Task: estimate the r2SCAN result for Zr3NiO (space group Cmcm) (-1% biaxial strain in the (001) plane).
Answer: density of states within about 0.2 eV of the Fermi level 0.642 states/eV per atom, energy relative to the unstrained cell 3.364 meV/atom and mean in-plane stress, positive in tension -3.269 GPa

Q: What does r2SCAN give for the Fe-Co-Ni compound Fe3Co3Ni2 (space group P4mm)?
A: The density of states within about 0.2 eV of the Fermi level is 0.560 states/eV per atom, the spin polarisation near the Fermi level is -51.41 % and the largest spin moment on one atom is 3.158 μB.

Q: What does r2SCAN give for the Mg-Pd-Al compound MgPd5Al2 (space group I4/mmm)?
A: The density of states within about 0.2 eV of the Fermi level is 0.315 states/eV per atom, the shear modulus (Hill average) is 55.81 GPa, the Young's modulus (Hill average) is 148.8 GPa, the elastic constant C11 is 213.3 GPa, the elastic constant C12 is 107.2 GPa and the elastic constant C13 is 130.0 GPa.

Task: estimate the BLYP result for the titanium vanadium nitride Ti3V2N4 (space group C2/m) (4 GPa).
Answer: density of states within about 0.2 eV of the Fermi level 0.332 states/eV per atom

Q: What does PBEsol give for the Ca-Au-Hg compound CaAuHg3 (space group I4mm)?
A: The density of states within about 0.2 eV of the Fermi level is 0.431 states/eV per atom, the elastic constant C11 is 56.62 GPa, the elastic constant C12 is 59.13 GPa, the elastic constant C13 is 50.69 GPa, the elastic constant C33 is 96.63 GPa and the elastic constant C44 is 14.04 GPa.

Q: What does PBEsol give for the Co-Pt-Sn compound CoPt6Sn (space group P4/mmm) (-1% biaxial strain parallel to (001))?
A: The density of states within about 0.2 eV of the Fermi level is 1.112 states/eV per atom, the spin polarisation near the Fermi level is -34.77 %, the largest spin moment on one atom is 2.151 μB, the orbital moment of the most magnetic element is 0.046 μB, the energy relative to the unstrained cell is 2.612 meV/atom and the mean in-plane stress, positive in tension is -2.904 GPa.

Q: What does MS-PBEl give for BaRuPF (space group P4/nmm) (-1% axial strain in the [100] direction)?
A: The density of states within about 0.2 eV of the Fermi level is 0.235 states/eV per atom.

Task: estimate the PBEsol+SOC result for the Co-Pd compound Co3Pd (space group P-6m2) (ferromagnetic order).
Answer: density of states within about 0.2 eV of the Fermi level 0.997 states/eV per atom, largest spin moment on one atom 1.726 μB and largest orbital moment on one atom, in size 0.089 μB

Task: estimate the r2SCAN result for the Li-Cu compound Li8Cu (space group I4/mmm) (+1% biaxial strain parallel to (100)).
Answer: density of states within about 0.2 eV of the Fermi level 0.434 states/eV per atom

Q: What does LDA give for Au5Zn4Ge (space group P4/mmm) (at 4 GPa)?
A: The density of states within about 0.2 eV of the Fermi level is 0.220 states/eV per atom.

Q: What does r2SCAN give for the hafnium vanadium chromium nitride HfVCr2N2 (space group Amm2) (remark: doubtful)?
A: The density of states within about 0.2 eV of the Fermi level is 0.550 states/eV per atom, the spin polarisation near the Fermi level is 22.14 % and the largest spin moment on one atom is 2.160 μB.

Q: What does LDA give for the Ti-Pd-Pt compound TiPdPt6 (space group C2/m)?
A: The density of states within about 0.2 eV of the Fermi level is 1.051 states/eV per atom.